First-principles data

DFT (PBE) run on Ta2O5 (tantalum pentoxide) (Cmmm, orthorhombic), (010) slab, d_slab = 19.4 Å finished: ionisation energy = 5.55 eV
vdW-DF-cx run on MgCdZn4O6 (Cm) finished: hole conductivity effective mass (directional harmonic mean) = 0.517 mₑ
r2SCAN meta-GGA run on (11-20) C3NZr4 surface (R-3m, rhombohedral), d_slab = 6.6 Å finished: calculated VBM–CBM gap = 0.00 eV
DFT (PBEsol) run on KLiNb2Se4 (P-3m1), (11-20) surface, 8.8 Å film finished: average nearest-neighbor distance ⟨dNN⟩ = 2.578 angstrom, film thickness t from the outermost nuclear positions = 12.43 angstrom, minimum interatomic distance = 2.401 angstrom